Calculated properties

Ti3HfCN3 [R3m], neutral Ti-on-Hf antisite, 32-atom cell, from the pure elements
functional: optB86b-vdW
remark: doubtful: it includes the strain energy of another functional's geometry
energy of formation: 0.09 eV